Simulation summary

SiO2(101) surface (α-cristobalite) bearing 4.9 OH/nm² as single silanols, reaction O-AlMe2* + H2O → O-AlMe(OH)* + CH4 (co-reactant's ligand exchange; following O-H* + AlMe3 → O-AlMe2* + CH4; the grafted Al is bonded to one O and one OH of the surface), 1.63 nm² supercell by r2SCAN+rVV10 → lower bound on ν_imag at the transition state 1114 cm-1